Crystal & System & Functional & Remark & Result \\
\hline
(111) face of TiN with a full O adlayer, one-third H-capped, occupying the positions of the missing next N layer & surface Ti atom (bonded to 3 O and 3 N, and to C of the adsorbate; 0.9 Å below the adsorbate-free surface's top heavy atom) beside intact adsorbed CF2, coverage 1.08 per nm² & RPBE ΔSCF on r²SCAN+rVV10 geometries & its lab check passed, but had no case like this; an idealized termination; at best metastable, as a reacted form is lower & Ti 2p3/2 binding energy shift relative to the substrate peak 0.21 eV \\
bare C54-TiSi2(001) & surface Ti atom (bonded to 7 Si, and to O and C of the adsorbate; level with the adsorbate-free surface's top heavy atom) beside intact adsorbed COS, coverage 0.64 per nm² & PBEsol ΔSCF on r²SCAN+rVV10 geometries & its lab check passed, but had no case like this; the thin slab distorts; the surface is metastable, as it has a lower form; partly dissociated, with a bond stretched by over 18% & Ti 2p3/2 binding energy shift relative to the substrate peak 0.62 eV \\
anatase TiO₂(001) hydroxylated to 4.7 terminal OH groups/nm² & Ti atom (in C4H13N2OTi; bonded to O and 2 N, and to O of the surface) of the adsorbed product of the step O-Ti(NMe2)3* + OH → O-Ti(NMe2)2(OH)* + NMe2 (earlier: Ti(NMe2)4 binds at O-H and loses NMe2 as HNMe2), coverage 0.78 per nm² & PBEsol ΔSCF on r²SCAN+rVV10 geometries & not checked against measurements; the real surface's full reconstruction is left out; the product may have lower forms; less sure for a transition metal in a compound & core-level Ti 2p3/2 binding-energy shift (relative to Ti bonded to 4 N in gaseous Ti(NMe2)4) 0.86 eV \\
adsorbate-free (111) surface of CoSi₂ with Si/Co/Si as its top three atomic layers & Ti atom (bonded to 4 Br, and to Co and 3 Si of the surface) of intact adsorbed TiBr4, coverage 0.91 per nm² & r²SCAN ΔSCF on r²SCAN+rVV10 geometries & not checked against measurements; partly dissociated, with a bond stretched by over 18%; at best metastable, as a reacted form is lower; less sure for a transition metal in a compound & work-function-corrected Ti 2p3/2 binding energy shift vs. Ti with 4 bonded Br neighbours in TiBr₄ vapour (Φ of the adsorbate-free surface added) -3.77 eV; titanium 2p3/2 chemical shift (initial-state part, relative to titanium bonded to 4 Br in TiBr₄ vapour, after adding the work function of the surface without adsorbates) -0.39 eV; final-state (FS) term of the Ti 2p3/2 CLS (ref. Ti bound to 4 Br in TiBr₄ gas, adsorbate-free surface WF added) -3.38 eV \\
clean Ru(0001) surface & Ti atom (bonded to 4 I, and to Ru of the surface) of intact adsorbed TiI4, coverage 0.99 per nm² & RPBE ΔSCF on r²SCAN+rVV10 geometries & not checked against measurements; partly dissociated, with a bond stretched by over 18%; at best metastable, as a reacted form is lower; less sure for a transition metal in a compound & core-level Ti 2p3/2 binding-energy shift (relative to Ti bonded to 4 I in gaseous titanium tetraiodide, after adding the adsorbate-free surface's work function) -3.65 eV \\